{"compound": "CoPt2Al4", "space_group": "R-3m", "system": "(10-11) surface, 10.7 Å film", "method": "DFT (PBEsol)", "electron work function [eV]": 4.17}
{"compound": "AuHf", "space_group": "Pmma, No. 51", "method": "hybrid DFT (HSE06)", "remark": "doubtful: it relaxed to a cell whose proportions differ from the given one's by over 8%", "calculated Eg [eV]": 0.00}
{"compound": "Cu₄Co", "space_group": "R3̄m, No. 166", "method": "PET-OMat-S (machine-learned potential)", "atomic volume [Å³/atom]": 11.6}
{"compound": "In3P2As", "space_group": "P63mc", "method": "DFT (r2SCAN)", "electron effective mass [m_e]": 0.05}
{"compound": "Sn2Ge3", "space_group": "C2/c", "system": "In substituting for Sn (next to 4 Ge), 1 in 12", "method": "DFT (r2SCAN)", "density of states within about 0.4 eV of the Fermi energy [states/eV per atom]": 0.154}
{"compound": "GaCuHfSc", "space_group": "F4̄3m, No. 216", "method": "DFT (PBEsol)", "ΔEf [eV/atom]": -0.36}
{"compound": "BeCsF₃ (0 0 1) surface", "space_group": "P2₁2₁2₁, No. 19", "system": "12.9 Å film", "method": "DFT-LDA", "electron affinity [eV]": 1.05}
{"compound": "NiPd₃Si₃Ge", "space_group": "Pm, No. 6", "method": "DFT (r2SCAN)", "average distance between Ge and its 6 nearest neighbours [Å]": 2.539, "average distance between Si and its 6 nearest neighbours [Å]": 2.476}
{"compound": "In4GaAs3Sb2", "space_group": "Cm", "method": "DFT (PBEsol)", "atomic volume [Å³/atom]": 29.4}
{"compound": "GaIr₃Ni₃Fe₅", "space_group": "C2, No. 5", "method": "DFT (r2SCAN)", "net spin moment [μB/atom]": 1.64}
{"compound": "Ca2SCl2", "space_group": "R-3m", "system": "O substituting for S, 1 in 7", "method": "GAM", "remark": "doubtful: it includes the strain energy of another functional's geometry", "substitution energy E_sub [eV]": -0.44}
{"compound": "Rh₄Fe", "space_group": "I4/mmm, No. 139", "method": "MACE-MPA-0 (machine-learned potential)", "remark": "not the ground state", "atomic volume [Å³/atom]": 13.9}
{"compound": "ZnAgAu₄Mg₂", "space_group": "P4/mmm, No. 123", "system": "Cu substitutional on Mg (14-fold site), 1 in 8", "method": "hybrid DFT (HSE06)", "density of states within about 0.4 eV of the Fermi energy [states/eV per atom]": 0.250}
{"compound": "SnMgNa₂Se₄", "space_group": "I4̄, No. 82", "method": "HISS", "calculated Eg [eV]": 3.06}
{"compound": "LaRu2GeN", "space_group": "Cmcm", "system": "neutral La vacancy, 30-atom cell, from the pure elements", "method": "MS0", "remark": "doubtful: it includes the strain energy of another functional's geometry", "formation energy E_f [eV]": 4.71}
{"compound": "Al₃Au₂IrZrHf₂ (0 1 0) surface", "space_group": "Amm2, No. 38", "system": "5.8 Å film", "method": "hybrid DFT (HSE06)", "remark": "doubtful: it includes the strain energy of another functional's geometry", "surface energy σ [J/m2]": 2.08}
{"compound": "InGaAlP3", "space_group": "Pm", "system": "Pb substituting for Ga (site 1 of 2), 1 in 4", "method": "DFT (PBEsol)", "remark": "doubtful", "total spin moment ms of the cell [μB]": 0.250, "highest spin magnetic moment among all atomic sites [μB]": 0.031}
{"compound": "VMgO₃", "space_group": "Cmcm, No. 63", "system": "W substitutional on vanadium, 1 in 8", "method": "DFT (PBEsol)", "total spin moment ms of the cell [μB]": 7, "highest spin magnetic moment among all atomic sites [μB]": 0.763}
{"compound": "Al₇Ta₆ (101̄1) surface", "space_group": "R3̄m, No. 166", "system": "8.7 Å film", "method": "DFT (r2SCAN)", "electron work function [eV]": 3.99}
{"compound": "K4InBr5", "space_group": "I4/m", "system": "(001) surface, 13.1 Å film", "method": "DFT (r2SCAN)", "E_vac − E_VBM [eV]": 5.11}
{"compound": "Ga₂Ti₆P", "space_group": "P6̄2m, No. 189", "system": "Hf substitutional on Ti (12-fold site), 1 in 18", "method": "DFT (PBEsol)", "density of states within about 0.4 eV of the Fermi energy [states/eV per atom]": 0.965}
{"compound": "Mg6CrS8", "space_group": "Fm-3m", "system": "neutral O interstitial, 30-atom cell", "method": "OFR2", "density of states within about 0.4 eV of the Fermi energy [states/eV per atom]": 0.417, "spin polarization around the Fermi energy [%]": 48.71, "total spin moment ms of the cell [μB]": 4.137, "highest spin magnetic moment among all atomic sites [μB]": 2.681}
{"compound": "Ga₃NiFe₈", "space_group": "P1, No. 1", "system": "close pair", "method": "SevenNet-l3i5 (machine-learned potential)", "remark": "doubtful: the cells may differ in a second way, such as a distortion that only some of them made, so their differences needn't come from the stated change", "energy of the pair relative to the two isolated defects [eV]": 0.095}
{"compound": "V2Ni3", "space_group": "Cmcm", "system": "(110) surface, 8.3 Å film", "method": "DFT-LDA", "calculated Eg [eV]": 0.00}
{"compound": "FeSeS (0 0 1) surface", "space_group": "P2₁3, No. 198", "system": "8.3 Å film", "method": "r2SCAN+rVV10", "E_vac − E_VBM [eV]": 5.13}
{"compound": "Zr2Ta2MoC5", "space_group": "Cm", "system": "B substituting for C (next to 6 Ta), 1 in 15", "method": "DFT (PBEsol)", "substitution energy E_sub [eV]": 0.03}
{"compound": "In₂NbHf₅", "space_group": "C2/m, No. 12", "system": "Zn substitutional on In, 1 in 8", "method": "DFT (r2SCAN)", "density of states within about 0.4 eV of the Fermi energy [states/eV per atom]": 0.837}
{"compound": "Sc₂Se", "system": "(100) slab, about 7 Å thick, with In for the outermost Sc", "method": "DFT (r2SCAN)", "electron work function [eV]": 4.38}
{"compound": "Al₂RhRu₂Nb", "space_group": "P4mm, No. 99", "method": "DFT (r2SCAN)", "unit-cell edge length a [Å]": 3.056, "c [Å]": 9.117, "ρ_calc [g/cm^3]": 8.812, "average nearest-neighbour interatomic distance [Å]": 2.607, "minimum nearest-neighbour distance [Å]": 2.569}
{"compound": "Ru₃V₂Ge₂ (112̄0) surface", "space_group": "R3m, No. 160", "system": "4.1 Å film", "method": "hybrid DFT (HSE06)", "density of states within about 0.2 eV of the Fermi energy [states/eV per atom]": 0.247}
{"compound": "Pb₂Ca₂SbBiS", "space_group": "I4mm, No. 107", "method": "MACE-MPA-0 (machine-learned potential)", "ΔEf [eV/atom]": -0.64}
{"compound": "gadolinium fluorosulfide", "space_group": "P4/nmm, No. 129", "system": "As substitutional on S, 1 in 8", "method": "DFT (PBEsol)", "remark": "doubtful", "total spin moment ms of the cell [μB]": 56.56, "highest spin magnetic moment among all atomic sites [μB]": 6.916}